NaAgClBr (R3m) | LDA (remark: doubtful: it includes the strain energy of another functional's geometry) | formation energy: -1.1 eV per atom
weberite-type La3TaO7 | WC (remark: doubtful: it includes the strain energy of another functional's geometry) | formation energy: -3.4 eV per atom
Ga2TeSe (P3m1) | PBE+D3(BJ) | formation energy: -0.4 eV per atom
SnSi2Ge3 (I-4m2) | GGA-PBE (remark: doubtful: it includes the strain energy of another functional's geometry) | formation energy: 0.1 eV per atom
Ga3BNP3 (Amm2) | r²SCAN+D3(BJ) | formation energy: -0.4 eV per atom
Ti2S3O (Amm2) | SevenNet-l3i5 (machine-learned potential) | formation energy: -1.6 eV per atom
BiSbSeTe2 (P21/m) | PBE+D3 (remark: doubtful: it includes the strain energy of another functional's geometry) | formation energy: -0.2 eV per atom
Ru-Cu-Al compound RuCuAl4 (I422) | r²SCAN+rVV10 (remark: doubtful: it includes the strain energy of another functional's geometry) | formation energy: -0.3 eV per atom
Ga2Al2As3P (Fmm2) | GGA-PBE | formation energy: -0.4 eV per atom
MgZn4O5 (magnesium zinc oxide) (Cm) | MACE-MPA-0 (machine-learned potential) | formation energy: -1.8 eV per atom
Fe-Ni-Zn compound FeNi2Zn (Pmmm) | GGA-PBEsol | formation energy: -0.1 eV per atom
In12P6As3Bi2Sb (P1) | PET-OMat-S (machine-learned potential) | formation energy: -0.1 eV per atom
InGaPSb (Pm) | LAK (remark: doubtful: it includes the strain energy of another functional's geometry) | formation energy: -0.3 eV per atom
BiVC2 (P63mc), sheet, 1 layer | PET-OMat-S+D3(BJ) (machine-learned potential) | formation energy: 1.1 eV per atom
Cu3In2AlO6 (copper indium aluminum oxide) (C2/m) | MACE-MPA-0 (machine-learned potential) | formation energy: -1.5 eV per atom
ZnCdHg2I8 (zinc cadmium mercury iodide) (I-42m) | PBE+D3(BJ) | formation energy: -0.7 eV per atom
In2GaB2AlAs6 (Cm) | optB88-vdW | formation energy: -0.1 eV per atom
Li6GeMoO8 (P2) | GGA-PBEsol (remark: doubtful: it includes the strain energy of another functional's geometry) | formation energy: -2.1 eV per atom
Pt3S3TeSe2, sheet | PET-OMAD-S (machine-learned potential) | formation energy: -0.3 eV per atom
Al4P3As (Amm2) | PET-OMat-S (machine-learned potential) | formation energy: -0.6 eV per atom
α-tin(II) oxide | SevenNet-l3i5 (machine-learned potential) (remark: doubtful: it includes the strain energy of another functional's geometry) | formation energy: -1.3 eV per atom; vs experiment: formation enthalpy -285.8 kJ/mol, or -1.481 eV/atom (298 K)
Co-Al-Fe compound Co3Al2Fe (P-3m1) | PET-OMat-S (machine-learned potential) | formation energy: -0.4 eV per atom
wurtzite gallium monophosphide | GGA-PBE | formation energy: -0.4 eV per atom; vs experiment: GaP (sphalerite, F-43m): formation enthalpy -24.4 kcal/mol (298 K, dissociation pressure)
InGaSe2 (indium gallium selenide) (P-3m1) | PBEsol+D3(BJ) (remark: doubtful: it includes the strain energy of another functional's geometry) | formation energy: -0.4 eV per atom